First-principles data

Q: What does r2SCAN give for MgAgCl$_{3}$ (magnesium silver chloride) (R$\bar{3}$, rhombohedral)?
A: The lowest optical-branch frequency at the BZ center (negative for an imaginary mode) is 39.18 cm-1, the mean electronic dielectric constant ε$_{∞}$ is 3.262, the n$_{∞}$ (orientational average) is 1.806 and the birefringence n$_{∥}$ − n$_{⊥}$ relative to the optic axis is -0.007.

Q: What does r2SCAN+D3(BJ)-ATM give for BaZnO2 (Cmcm)?
A: The lowest optical-branch frequency at the BZ center (negative for an imaginary mode) is 84.76 cm-1, the mean electronic dielectric constant ε$_{∞}$ is 4.129 and the n$_{∞}$ (orientational average) is 2.032.